First-principles data

Compound, Symmetry, Theory, Result
BSe3Tl, "Cc, No. 9", r2SCAN meta-GGA, gap slope with pressure -90.1 meV/GPa; calculated gap slope with log volume 1.74 eV; calculated least direct gap slope with log volume 0.83 eV; hydrostatic bulk modulus 19.3 GPa
Mn3PdPt12, "P4/mmm, No. 123", r2SCAN meta-GGA, states at the Fermi level per eV per atom of its element (Mn 3d) 0.16; states at the Fermi level per eV per atom of its element (Pd 4d) 0.68; states at the Fermi level per eV per atom of its element (Pt 5d) 0.80
B2Ru5Ta2W, "P4/mbm, No. 127", r2SCAN meta-GGA, states at the Fermi level 0.23 per eV per atom
As2Ba4O, "P21/m, No. 11", r2SCAN meta-GGA, r2SCAN gap without the coupling 0.95 eV
IrSiYb, "Pnma, No. 62", r2SCAN meta-GGA, "electrons per atom (filled shells, Yb 5d) 2.1; band centre from the Fermi level (filled shells, Yb 5d) -3.65 eV; electrons per atom (filled shells, Yb 4f) 13.5; band centre from the Fermi level (filled shells, Yb 4f) -0.77 eV; electrons per atom (filled shells, Ir 5d) 8.0; band centre from the Fermi level (filled shells, Ir 5d) -3.13 eV"
MnPt8Zn2, "C2/m, No. 12", r2SCAN meta-GGA, largest spin moment within a sphere 4.06 μB
Cl6Rb2Ru, "Fm-3m, No. 225", r2SCAN+rVV10, nearest neighbours (Ru–Cl) 2.34 Å; nearest neighbours (Rb–Cl) 3.47 Å
AgGeO5Sn, "C2/c, No. 15", r2SCAN meta-GGA, "sizes of spin moments (with spin-orbit coupling, Ag) 0.45 μB"
F8Hg2Pd, "C2/m, No. 12", r2SCAN meta-GGA, mean Bader charge (Hg) 1.43 e; mean Bader charge (Pd) 1.90 e; mean Bader charge (F) -0.60 e
Cl5K2Pu, "Pnma, No. 62", r2SCAN+rVV10, elastic constant (C11) 34.2 GPa; elastic constant (C12) 17.0 GPa; elastic constant (C13) 11.7 GPa; elastic constant (C22) 51.7 GPa; elastic constant (C23) 20.9 GPa; elastic constant (C33) 38.8 GPa
BaCa2Ag2In2, R-3m, r2SCAN meta-GGA, plasma frequency 3.37 eV; rms Fermi velocity 3.68 ×10⁵ m/s; resistivity times mean free path 21.4 ×10⁻¹⁶ Ω m²; lowest plasma frequency 0.97 eV; highest plasma frequency 4.07 eV; resistivity times mean free path along best axis 15.4 ×10⁻¹⁶ Ω m²
La2PtZn5, "Cmcm, No. 63", r2SCAN meta-GGA, resistivity times mean free path along worst axis 35.6 ×10⁻¹⁶ Ω m²
ZnIrCl6, C2, r2SCAN+rVV10, states at the Fermi level 0.59 per eV per atom
Ge3Lu3Ni2, "Cmcm, No. 63", r2SCAN meta-GGA, states at the Fermi level 0.29 per eV per atom
B2Fe2N3Sc3, "I4/mmm, No. 139", r2SCAN meta-GGA, site moments (Fe) 1.65 μB; site moments (B) -0.05 μB
KNaCa2Br6, R3, r2SCAN+rVV10, hole mass (in the ab plane) 6.1 m_e; hole mass (along c) 3.8 m_e